Cr2TaMoC4 in Pmm2, #25 (-0.75% uniaxial strain along [010]) was studied in r²SCAN, where its density of states within about 0.2 eV of the Fermi level equals 0.480 states/eV per atom, its energy relative to the unstrained cell equals 1.335 meV/atom and its uniaxial stress, positive in tension equals -5.475 GPa.
Within vdW-DF-C09, ZnPb2Sn2Te5 in R3m, #160 is found to have a volume of 31 Å³/atom.
Within HSE06+D3(BJ), TaNb2MoS8 in P-6m2, #187 (remark: doubtful: it includes the strain energy of another functional's geometry) is found to have a formation energy of -1.2 eV/atom.
Within GGA-PBEsol, La3TiAl2O9 in P-3m1, #164 (at 6 GPa) is found to have a density of states within about 0.4 eV of the Fermi level of 0.328 states/eV per atom, a spin polarisation near the Fermi level of 43.10 % and a largest spin moment on one atom of 0.496 μB.
TiGeO4 in C2/m, #12 was studied in SevenNet-0+D3(BJ) (machine-learned potential), where its volume equals 11 Å³/atom.
Ti3TaCo4 in R-3m, #166 was studied in PET-OMat-S (machine-learned potential), where its bulk modulus equals 168 GPa.
KC2N2I in C2/m, #12 was studied in PET-OMat-S+D3(BJ) (machine-learned potential), where its volume equals 24 Å³/atom.
Within SevenNet-l3i5 (machine-learned potential), IrTi7 in I4/mmm, #139 (remark: doubtful: it relaxed to a cell whose proportions differ from the given one's by over 8%) is found to have a formation energy of -0.3 eV/atom.
Within r2SCAN+D3(BJ), Co2S in Cmcm, #63 (+4.5% shear strain between [001] and [100]) is found to have a density of states within about 0.2 eV of the Fermi level of 0.874 states/eV per atom, an energy relative to the unstrained cell of 11.19 meV/atom and a shear stress of 5.812 GPa.
Ag4SnSiS2Te4 in Cm was studied in HSE, where its volume equals 29 Å³/atom.
Within r²SCAN, In2Li2SrP2 in R-3m is found to have a volume of 22 Å³/atom.
Within mTASK, Mg6GeO8 in Fm-3m (+0.8% biaxial strain in the (001) plane) is found to have an electron effective mass of 0.43 m_e.